Calculated properties

According to PET-OMAD-S (machine-learned potential), the (11-20) facet of trigonal CaZn2P2 [No. 164] (4.0 Å thick film) has a surface energy of 0.8 J/m^2.
According to DFT (PBE), the (1 0 0) facet of monoclinic ordered RuGe0.5Si0.5 [No. 4] (9.6 Å thick film) has a surface energy of 1.8 J/m^2.
According to r2SCAN meta-GGA, the (11-20) surface of InGa4As5 [R3m] (4.1 Å film) (remark: doubtful: it includes the strain energy of another functional's geometry) has a surface energy of 0.5 J/m^2.
According to RPBE, the (11-20) surface of CoPdNi [P3m1] (5.2 Å film) (remark: doubtful: it includes the strain energy of another functional's geometry) has a surface energy of 1.7 J/m^2.
At the DFT-LDA level, the (10-10) facet of wurtzite CdTe [No. 186] (4.0 Å thick film) (remark: doubtful: it includes the strain energy of another functional's geometry) shows a surface energy of 0.3 J/m^2.
According to MEAM (force field), the (110) surface of Ni [Fm-3m] (7.3 Å film) has a surface energy of 2.0 J/m^2. Measurements on Ni (Fm-3m) find a mean surface energy of 1.86 J/m².
At the DFT (PBEsol) level, the (10-10) facet of trigonal PtCdAl2 [No. 164] (14.2 Å thick film) shows a surface energy of 1.0 J/m^2.
At the SevenNet-0 (machine-learned potential) level, the (1 0 0) facet of monoclinic ordered Mg0.6Zn0.4O [No. 12] (17.5 Å thick film) shows a surface energy of 2.2 J/m^2.
At the DFT (PBEsol) level, the (1 1 0) facet of body-centered cubic Mo (17.9 Å thick film) (remark: doubtful: it includes the strain energy of another functional's geometry) shows a surface energy of 3.2 J/m^2. As measured, Mo (Im-3m) has a mean surface energy of 2.6 J/m².
According to WC, the (1 0 1) facet of tetragonal Bi2O2Se [No. 139] (11.1 Å thick film) (remark: doubtful: it includes the strain energy of another functional's geometry) has a surface energy of 0.5 J/m^2.
At the DFT (PBEsol) level, the (11-20) facet of trigonal NbVC [No. 156] (7.5 Å thick film) shows a surface energy of 3.3 J/m^2.
At the DFT (PBE) level, the (0 0 1) facet of orthorhombic HfTi2N3 [No. 71] (9.2 Å thick film) (remark: doubtful: it includes the strain energy of another functional's geometry) shows a surface energy of 2.6 J/m^2.